Crystal & Space group & System & Method & Intragrain lattice thermal conductivity along a for a grain size of 100 nm [W/(m K)] & κL along b in a single 100 nm grain [W/(m K)] & c-axis lattice thermal conductivity of a single 100 nm grain [W/(m K)] \\
\hline
NaInSi2O6 clinopyroxene & - & 600 K & r2SCAN & 1.7 & 1.6 & 3.5 \\
CuAl3As2Se2 & P-4m2 & 300 K & r2SCAN & 6.5 & 6.5 & 1.9 \\
Na6CoSe4 & P63mc & 300 K & r2SCAN & 0.84 & 0.84 & 0.94 \\
InNbTeO5(TeO3) & Pca21 & 600 K & r2SCAN & 1.3 & 0.75 & 1.6 \\
Li3CeBi2 & P-3m1 & 600 K & r2SCAN & 1.6 & 1.6 & 1.1 \\
jadeite (NaAlSi2O6) & C2/c & 600 K & r2SCAN & 3.3 & 3.5 & 5.2 \\
Ruddlesden–Popper Nd2Ti2O5S2 & - & 300 K & r2SCAN & 5.2 & 5.2 & 1.4 \\
TlTmSe2 & R-3m & at 600 K & r²SCAN+rVV10 & 0.72 & 0.72 & 0.48 \\